Compound  Method  Remark  Share of the nitride etch rate (ER) from the helper molecule  Transition state energy on oxide with the additive [eV]  Base-10 logarithm of the etch rate of the nitride in nm/min  log₁₀(selectivity for nitride)
HF with O=C(O)C(Cl)(Cl)Cl, 235 °C, 20000 Pa  PySCF (B3LYP, small basis)  the pressure is the additive's, beside 1,000 Pa of HF  0.88  0.05  -1.46  2.80